Computed values

compound & space group & case & method & remark & result \\
\hline
orthorhombic Ni6WNb & Pmm2, no. 25 & (001) surface & PET-MAD, on structures that it relaxed and DFT didn't & on the first side of (001), next to Ni & MLIP activation barrier E_a for dissociation of adsorbed H2S at MLIP-optimized geometries 0.19 eV; MLIP transition-state energy for H2S dissociation on MLIP-relaxed structures -0.762 eV \\
hexagonal OsTiP & P-62m, no. 189 & H_i defect & r2SCAN & in a cell of 18 atoms & interstitial hydrogen binding energy -0.47 eV; effective volume of one added hydrogen atom 5.1 Å³ \\
monoclinic SnPd6Sr2 & C2/m, no. 12 & - & r2SCAN+rVV10 & - & ρ 8.68 g cm⁻³; energy above the convex hull of competing phases 46 meV per atom; atomisation energy per atom 4.37 eV atom⁻¹; DOS(E_F) 0.26 per eV per atom \\
orthorhombic Er2SrO4 & Pnma, no. 62 & - & HSE06 & 4f levels left out & calculated electronic band gap 5.35 eV \\
monoclinic Al2Fe3Nb & C2/m, no. 12 & - & r2SCAN & - & compression modulus 122 GPa \\
orthorhombic K2SiP2 & Ibam, no. 72 & - & r2SCAN+rVV10 & - & magnetic moment 0.00 Bohr magnetons per atom \\
monoclinic Pb12Zr36O11N & P2/m, no. 10 & ISPIN = 1 & r2SCAN & - & E_form -1.23 eV atom⁻¹ \\
Zr5Al3C & P63/mcm & (0001) surface & r2SCAN & - & work function Φ 3.46 eV \\
rhombohedral CsCdN3O6 & R3, no. 146 & - & r2SCAN+rVV10 & - & ρ 4.04 g cm⁻³; energy above the convex hull of competing phases 101 meV per atom; atomisation energy per atom 3.80 eV atom⁻¹ \\
orthorhombic Hf3ScN & Pmn2_1, no. 31 & Sr at infinite dilution & r2SCAN & - & strontium heat of solution 2.60 eV; enthalpy of solution of Sr at saturation 2.60 eV; Sr-induced volume change per dopant atom 10.4 Å³ \\
monoclinic SiBr2Cl2 & P2_1/c, no. 14 & (10-2) surface & r2SCAN+rVV10 & - & E_surf 0.09 J/m^2 \\
cubic Nb4Sr3O12 & Im-3m, no. 229 & (310) surface & r2SCAN & - & E_surf 1.31 J/m^2 \\